First-principles data

DFT-HSE06 predicts that Hf on the Al site paired with C on the Al site (HfAl–CAl) in alpha-Al$_{2}$O$_{3}$ (R$\bar{3}$c, No. 167) (charge +1, spin 1/2, about C3 symmetry, nucleus: Hf with 6 O at 1.99 to 2.08 Å, part of the defect, 3.09 Å from the atom with the most spin) (remark: this charge is never the stable one; the isotropic part lacks core polarization) has a smallest-magnitude principal value of the ¹⁷⁷Hf hyperfine tensor of -5.21 MHz, a ¹⁷⁷Hf A-tensor eigenvalue of intermediate magnitude of -5.60 MHz and a ¹⁷⁷Hf A-tensor eigenvalue of largest magnitude of -5.60 MHz.
rev-vdW-DF2 predicts that Si$_{2}$Cl$_{6}$ adsorbed on Si-terminated PtSi(011) (axes b < a < c) carrying 5.7 preadsorbed Cl per nm² (simulation cell of 1.58 nm² in the surface plane) (remark: the surface itself rearranges) has an adsorbate Cl–Si bond length of 2.05 Å and a r(Si–Si) within the adsorbate of 2.34 Å.
DFT-HSE06 predicts that interstitial H paired with Zn on the Ga site ($\mathrm{H_{i}}$–$\mathrm{Zn_{Ga}}$) in monoclinic Ga$_{2}$O$_{3}$ (charge +1, spin 1/2, on the Ga site with 4 O at a mean 1.84 Å, about C1 symmetry, nucleus: Ga with 4 O at 1.81 to 1.86 Å, 3.3 Å from the atom with the most spin) (remark: the isotropic part lacks core polarization) has a ⁶⁹Ga isotropic hyperfine coupling of -26.9 MHz and a Ga-69 dipolar hyperfine constant A$_{dip}$ (A∥ = A$_{iso}$ + 2A_dip) of 0.47 MHz.
RPBE gives a single Sn adatom on Ru(0001) (remark: the same calculation in r2SCAN+rVV10 missed its lab check on barriers) a lowest hopping diffusion barrier of 0.079 eV.